Q: What does HSE06 at r2SCAN's lattice give for a Be atom occupying a Ga lattice site paired with a Cl atom occupying an O lattice site (BeGa–ClO) in beta-gallium oxide (space group C2/m) (charge 0, at a 4-fold site of Ga and a 3-fold site of O, Cs symmetry)?
A: The mean Be–O distance (defect Be to 3 O neighbours) is 1.606 Å.